First-principles data

- O-deficient orthorhombic Pca2_1 ZrO2 with uncompensated vacancies on 1.56% of the O sites, epitaxially constrained to the polar phase's -2% biaxially strained (111) plane, in its own most stable orientation, Zr32O63 cell: r2SCAN+rVV10 (remark: not checked against measurements) energy relative to the polar Pca21 film -0.3 meV per formula unit
- Ba-substituted Pbca Hf0.5Zr0.5O2 (antipolar orthorhombic), Ba/(all cations) = 6.25%, compensating O vacancy site fraction = 3.12%, -2% biaxial strain relative to the polar phase's (001) plane, lowest-energy orientation for this phase, one Hf15Zr15Ba2O62 SQS cell: DFT (LDA) (remark: not checked against measurements) energy relative to the polar Pca21 film -52.6 meV per formula unit
- Zn-substituted Pbca ZrO2 (antipolar orthorhombic), Zn/(all cations) = 3.12%, compensating O vacancy site fraction = 1.56%, -2% biaxial strain relative to the polar phase's (111) plane, lowest-energy orientation for this phase, one Zr31ZnO63 SQS cell: DFT (r2SCAN) (remark: not checked against measurements) energy relative to the polar Pca21 film -14.0 meV per formula unit
- strontium-doped Hf0.5Zr0.5O2 in the polar Pca2_1 phase, Sr on 3.12% of cation sites with compensating V_O on 1.56% of O sites, +1% biaxial strain relative to the polar phase's (111) plane, lowest-energy orientation for this phase, one Zr16Hf15SrO63 SQS cell: DFT (r2SCAN) (remark: not checked against measurements) energy relative to the polar Pca21 film 0.0 meV per formula unit
- polar orthorhombic (Pca21) ZrO2 with uncompensated vacancies on 3.12% of the O sites, clamped to the polar phase's (111) plane at 0% biaxial strain, in its own lowest orientation, Zr32O62 cell: HSE06 on r2SCAN+rVV10 geometries (remark: not checked against measurements) energy relative to the polar Pca21 film 0.0 meV per formula unit
- indium-doped ZrO2 in the polar Pca2_1 phase, In on 6.25% of cation sites with compensating V_O on 1.56% of O sites, 0% biaxial strain relative to the polar phase's (001) plane, lowest-energy orientation for this phase, one Zr30In2O63 SQS cell: DFT-PBEsol (remark: not checked against measurements) energy relative to the polar Pca21 film 0.0 meV per formula unit
- Ti-doped orthorhombic Pbcn HfO2 with 12.5% of cation sites doped, 0% biaxial strain relative to the polar phase's (001) plane, lowest-energy orientation for this phase, one Hf28Ti4O64 SQS cell: HSE06 on r2SCAN+rVV10 geometries (remark: not checked against measurements) energy relative to the polar Pca21 film -28.2 meV per formula unit
- Lu-doped tetragonal (P42/nmc) ZrO2 with Lu on 6.25% of cation sites and compensating vacancies on 1.56% of O sites, -2% biaxial strain relative to the polar phase's (001) plane, lowest-energy orientation for this phase, one Zr30Lu2O63 SQS cell: r2SCAN+rVV10 (remark: this method missed its lab check) energy relative to the polar Pca21 film -9.8 meV per formula unit
- Ba-substituted Pbca HfO2 (antipolar orthorhombic), Ba/(all cations) = 6.25%, compensating O vacancy site fraction = 3.12%, 0% biaxial strain relative to the polar phase's (111) plane, lowest-energy orientation for this phase, one Hf30Ba2O62 SQS cell: DFT-PBEsol (remark: not checked against measurements) energy relative to the polar Pca21 film -23.5 meV per formula unit
- tetragonal (P42/nmc) Hf0.5Zr0.5O2 with N on 3.12% of the anion sites and compensating vacancies on 1.56% of the O sites, clamped to the polar phase's (001) plane at -2% biaxial strain, in its own lowest orientation, one quasi-random Hf16Zr16O61N2 cell: r2SCAN+rVV10 (remark: this method missed its lab check) energy relative to the polar Pca21 film 20.6 meV per formula unit
- barium-doped ZrO2 in the polar Pca2_1 phase, Ba on 6.25% of cation sites with compensating V_O on 3.12% of O sites, -2% biaxial strain relative to the polar phase's (111) plane, lowest-energy orientation for this phase, one Zr30Ba2O62 SQS cell: DFT (r2SCAN) (remark: not checked against measurements) energy relative to the polar Pca21 film 0.0 meV per formula unit
- polar orthorhombic (Pca21) ZrO2, in-plane lattice fixed to the polar phase's (101) plane at -1% biaxial strain, most stable orientation of this phase: DFT-PBEsol (remark: not checked against measurements) energy relative to the polar Pca21 film 0.0 meV per formula unit
- gallium-doped ZrO2 in the polar Pca2_1 phase, Ga on 12.5% of cation sites with compensating V_O on 3.12% of O sites, 0% biaxial strain relative to the polar phase's (111) plane, lowest-energy orientation for this phase, one Zr28Ga4O62 SQS cell: DFT (LDA) (remark: not checked against measurements; the polar phase is strongly distorted; the best-oriented polar phase is strongly distorted) energy relative to the polar Pca21 film -1.4 meV per formula unit
- antipolar orthorhombic Pbca Hf0.5Zr0.5O2, -1% biaxial strain relative to the polar phase's (101) plane, lowest-energy orientation for this phase, one Hf16Zr16O64 SQS cell: DFT (r2SCAN) (remark: not checked against measurements) energy relative to the polar Pca21 film -17.4 meV per formula unit
- (Al, Ta) co-doped monoclinic HfO2 (P21/c) with 6.25% Al and 6.25% Ta on the cation sites, -2% biaxial strain relative to the polar phase's (001) plane, lowest-energy orientation for this phase, one Hf28Al2Ta2O64 SQS cell: DFT (r2SCAN) (remark: not checked against measurements) energy relative to the polar Pca21 film -53.0 meV per formula unit
- erbium-doped HfO2 in the polar Pca2_1 phase, Er on 6.25% of cation sites with compensating V_O on 1.56% of O sites, -2% biaxial strain relative to the polar phase's (111) plane, lowest-energy orientation for this phase, one Hf30Er2O63 SQS cell: HSE06 on r2SCAN+rVV10 geometries (remark: not checked against measurements) energy relative to the polar Pca21 film -0.9 meV per formula unit